DFT results

Within PBEsol, Ge₃SiO₈ (C2/m) is found to have a bulk elastic modulus of 244 GPa. Within PBE, a cubic ZrN(110) slab (film thickness 8.1 Å) is found to have an E_vac − E_F of 2.94 eV. In the lab, ZrN (Fm-3m) shows a work function of 3.9 eV. Within PBE+D3(BJ), a 2D form of W₃NbSe₂Te₆ (Pm) (number of layers: 1) is found to have a calculated band gap of 0.00 eV. Within GFN1-xTB (tight binding), Si₃C (P3m1) is found to have a D(E) averaged from about 0.4 eV below to about 0.4 eV above E_F of 0.112 states/eV per atom. Within LDA, a sheet of SnSSe (C2/m) (1 layer) is found to have an E_vac − E_CBM of 5.49 eV. Within MACE-MPA-0 (machine-learned potential), a HfNbC₂(110) slab (P4/mmm) (film thickness 6.9 Å) is found to have an E_surf of 1.86 J m-2. Palladium incorporated on the rhodium sublattice (PdRh) in RhCd₂ (P4/mmm) (25% Pd-doped, under -0.8% (001) epitaxial strain) was studied in PBEsol, where its D(E) averaged from about 0.4 eV below to about 0.4 eV above E_F equals 0.313 states/eV per atom. Within PBEsol, a Li₄GeSiS₆(010) slab (Cm) (film thickness 11.8 Å) is found to have a calculated band gap of 2.37 eV. W₂Mo₂Se₇Te (Cm) was studied in HSE06, where its calculated widest DOS gap near the Fermi level E_F equals 1.384 eV and its calculated ε(lowest unoccupied) − ε(highest occupied) equals 1.384 eV. Within HSE06, a 2D form of In₆Te₅S (remark: doubtful) is found to have an ionisation energy of 5.89 eV. a MgZnSe₂(11-20) slab (P3m1) (film thickness 6.1 Å) was studied in PBE, where its E_vac − E_CBM equals 3.40 eV. a GaAl₄As₅(010) slab (Cm) (film thickness 8.0 Å) was studied in PBE, where its ionisation energy equals 5.29 eV. The (001) surface of SnGeO4 (P21/c) (7.4 Å film) was studied in PBE+D3(BJ) (remark: doubtful: it includes the strain energy of another functional's geometry), where its E_surf equals 1.63 J m-2. Within rev-vdW-DF2, a sheet of W2MoReS8 (Pm) (1 layer) is found to have an E_vac − E_F of 4.03 eV. a VCoB₂(100) slab (I-4m2) (film thickness 7.4 Å) was studied in vdW-DF-cx (remark: doubtful: it includes the strain energy of another functional's geometry), where its E_surf equals 4.20 J m-2. A 2D form of PbTe was studied in PBE, where its E_vac − E_CBM equals 3.35 eV. Within SevenNet-l3i5 (machine-learned potential), a Zn₂SSe(11-20) slab (P3m1) (film thickness 7.8 Å) is found to have an E_surf of 0.33 J m-2. Aluminum incorporated on the silicon sublattice (AlSi) (site 1 of 2) in GeSi₃O₈ (Cmmm) (substituted fraction x = 1/6) was studied in PBE, where its lattice constant a equals 6.104 angstrom, its cell parameter along the b axis equals 6.098 angstrom, its unit-cell edge length c equals 5.544 angstrom, its mean distance between the dopant and its 6 nearest neighbours equals 1.886 angstrom and its relative change in mean atomic volume equals 1.774 %. Within MACE-MPA-0 (machine-learned potential), phosphorus incorporated on the oxygen sublattice (PO) (next to 1 Ti and 2 Zr) in ZrTiO₄ (Pmc2₁) (substituted fraction x = 1/16) (remark: doubtful) is found to have a ΔE_sub of 6.58 eV. Within PBE, a neutral silicon monovacancy (VSi) in HfTaSi (Pnma) (supercell size: 24 atoms) is found to have a D(E) averaged from about 0.4 eV below to about 0.4 eV above E_F of 0.583 states/eV per atom. Within rev-vdW-DF2, a 2D form of MoWSe₄ (C2/m) (2-layer) is found to have an E_vac − E_CBM of 3.88 eV. Within r2SCAN+D3(BJ), Zn₅S₃Se₂ (C2) (remark: doubtful: it includes the strain energy of another functional's geometry) is found to have an E_form of -0.94 eV per atom. PtCo3 (Cmmm) was studied in PBEsol, where its V/N equals 11.8 Å³ per atom. Within optB86b-vdW, the (110) surface of LiIn (Pm-3m) (4.7 Å film) is found to have a D(E) averaged from about 0.2 eV below to about 0.2 eV above E_F of 0.328 states/eV per atom.